Simulation summary

Compound, Symmetry, System, Method, Result
ordered Ge0.75Si0.25, "Pmm2, no. 25", "(010) surface plane, H-capped slab of thickness 6.5 Å", PBEsol, electron affinity (EA) 3.7 eV
HfTaNb6, "Amm2, no. 38", "Mn_Ta, x_Mn = 25%", WC, density of states N(E) averaged over approximately E_F ± 0.4 eV 1.335 states/eV per atom